First-principles data

Task: estimate the DFT-r2SCAN result for the point defect Pd_In× (next to 7 Pd and 1 Pt) in In4 Pd3 Pt1 [R3̄m, No. 166] (32-site supercell).
Answer: D(E) averaged from about 0.4 eV below to about 0.4 eV above EF 0.339 states/eV per atom

Task: estimate the PET-OMat-S (machine-learned potential) result for a neutral Cd vacancy (site 2 of 5) in Cd5ZnS4Te2 [P3m1] (36-atom cell, from the pure elements).
Answer: E_f 1.48 eV